- h-BN, Hf-on-B substitution: DD-RSH-CAM shortest Hf–N bond length, q = -2 2.01 Å, magnitude of the Hf displacement from its lattice site for defect charge -2 1.10 Å
- ScAl7N8 [Cm, No. 8], Hf-on-Sc substitution, an ordered alloy: r²SCAN shortest Hf–N bond length, q = 0 2.03 Å, magnitude of the Hf displacement from its lattice site for defect charge 0 0.14 Å